Calculated properties

LaScSi(101) slab (I4/mmm, no. 139), outermost layer La, subsurface Si / r2SCAN / work function φ: 2.48 eV
La3B2N4 (Immm), (011) surface, ending in half a plane of La over N / r2SCAN / work function φ: 1.29 eV
Sc2CrB6(110) slab (Pbam, no. 55), outermost layer B, subsurface a half layer of B and ScCrB / r2SCAN / work function φ: 4.28 eV
LaCo6Si4(0001) slab (P-6m2, no. 187), outermost layer LaCo3Si, subsurface Co3Si3 / r2SCAN / work function φ: 3.51 eV